Computed values

Q: What does DFT (PBEsol) give for an In2BAs3(11-20) slab (P3m1) (8.0 Å thick layer)?
A: The E_vac − E_CBM is 4.2 eV.

Q: What does PET-OMat-S (machine-learned potential) give for HfTiGeSi3 (C2)?
A: The heat of formation is -0.5 eV atom⁻¹.

Q: What does DFT (r2SCAN) give for a neutral In-on-Cu antisite defect (In_Cu) (site 2 of 4) in InCu7O4 (C2/m) (36-atom host supercell)?
A: The average nearest-neighbor outward relaxation at the defect site is 0.761 Å and the maximum host-atom displacement Δr_max is 1.646 Å.

Task: estimate the DFT (PBE) result for an AgPS3(110) slab (C2/m) (5.7 Å thick layer).
Answer: ionization energy 5.7 eV

Q: What does r2SCAN+D3(BJ) give for the neutral Al vacancy (V_Al) (site 3 of 3) in TiAl3O6 (R3) (40-atom host supercell)?
A: The net magnetic moment of the simulation cell (spin only) is 1 μB and the maximum site-projected spin moment is 0.355 μB.

Task: estimate the DFT (r2SCAN) result for the (11-20) surface of CdHgSTe (R3m) (6.5 Å film).
Answer: E_vac − E_CBM 4.3 eV

Q: What does MACE-MPA-0 (machine-learned potential) give for ScInGa2O6 (R3)?
A: The C44 is 63.46 GPa, the highest Γ-point phonon frequency of the simulation cell is 612.7 cm^-1, the Poisson's ratio from the Hill-averaged bulk and shear moduli is 0.307, the polycrystalline longitudinal sound velocity is 6.577 km s⁻¹, the polycrystalline shear wave velocity is 3.467 km s⁻¹ and the Debye temperature from elastic constants is 515.8 K.

Task: estimate the MACE-MPA-0 (machine-learned potential) result for WHf3Se8 (Pmm2) (remark: doubtful: it includes the strain energy of another functional's geometry).
Answer: heat of formation -1.0 eV atom⁻¹